Within HISS, the near-interface indium dangling bond (backed by two phosphorus atoms and one oxygen atom) in a stack of HfO2 on indium-terminated InP(001) (1.0 Å into the InP from interface 2, the lower cation-terminated (001) face of InP against HfO2, Fermi level at the VBM of InP, against H2 molecules) (remark: one site in one model; not checked against measurements) is found to have a defect formation energy with the hydrogen-passivated site as the starting structure, charge +1 of -1.90 eV.
A C atom (bonded to 3 H and Si; one of 3 alike) of intact adsorbed SiMe3(NMe2) on bare (101) surface of anatase TiO2 (at a coverage of 0.86/nm²) was studied in HSE06 ΔSCF on r²SCAN+rVV10 geometries (remark: its lab check passed, but had no case like this), where its C 1s binding energy (referenced to the vacuum level of the adsorbate-free surface, calibrated to one measured line) equals 289.88 eV.
The reaction 1/2 H2(g) → H(surface) on Si(111), with one H on each top Si atom, after adsorbing 6.9 H per nm² (1.15 nm² cell) was studied in rev-vdW-DF2//r²SCAN+rVV10 (remark: r2SCAN+rVV10 missed its lab check on metals; a rebuilt layer, which a real surface needn't reach), where its ΔE_r averaged over the coverage interval starting at 5.2 nm⁻² and ending at this coverage equals 0.21 eV.
Within r²SCAN+rVV10, an unsupported (-201) nanosheet of 6 cation layers taken from the θ polymorph of Al2O3 (C2/m) (hkl for a 11.8 × 2.9 × 5.6 Å cell, 2×1 in-plane cell, +2 HF per face per 41 Å²) (remark: not checked against measurements; sensitive to the arrangement of H; the k-mesh can miss a band edge) is found to have an energy from the valence band maximum to the vacuum level (average of both surfaces) of 6.52 eV, an average electron affinity (EA) of the top and bottom surfaces of 1.30 eV and a computed band gap E_g (counting any surface states) of 5.23 eV.
atomic H adsorbed on Al-terminated RuAl(100) precovered with 14.9 Al per nm² (1.07 nm² cell) was studied in rev-vdW-DF2 (remark: the layer is metastable), where its Bader charge on the adsorbate (net) equals -0.68 e, its work function shift upon adsorption equals 0.17 eV and its ω_max of the adsorbate (harmonic) equals 1797 cm^-1.
Within LAK on r²SCAN geometries, an O atom (bonded to 1 In and 3 Zn; 2.99 Å from the defect) at an O vacancy holding one H (charge +1; as H on metal; the missing O was bonded to 1 In and 2 Zn; nearest metals Zn at 1.7 Å, Zn at 1.9 Å, In at 2.2 Å, Zn at 3.3 Å and Zn at 3.5 Å) in non-crystalline In-Zn oxide of metal composition In:Zn = 1:1 (remark: such values missed their lab check; a learned potential made the glass) is found to have a nuclear quadrupole coupling constant C_Q of ¹⁷O of -2.10 MHz.
One impact of a neutral 50 eV Ar atom on β-Si3N4(0001) (6.0 NH2/nm², 6.0 NH/nm²) after adding 5.3 HCl/nm² (normal incidence, aimed 0.1 Å from the highest Si atom, on a line passing 1.22 Å from an H 4.1 Å above the top and 0.33 Å from an H 3.1 Å above the top, slab at 0 K) was studied in PBEsol on r²SCAN geometries (remark: not checked against measurements; a longer run might end differently; one trajectory, not a mean), where its permanent energy change from the Ar impact (relaxed slab with the Ar and any ejected species at rest, vs. untouched slab and free projectile) equals 1.09 eV.
The band of the rock of CH3 bonded to three Ru (the higher in wavenumber of 2 such; one mode per cell) at the reacting site after the step AlMe3 → AlMe2* + Me* on Ru(0001), with a quarter layer of O in hcp hollows (2×2) (1.0 nm² cell) was studied in r²SCAN+rVV10 (remark: such values missed their lab check in r2SCAN+rVV10; the product may have lower forms), where its harmonic normal-mode frequency equals 666 cm^-1 and its ν̃_harm with H replaced by ²H equals 500 cm^-1.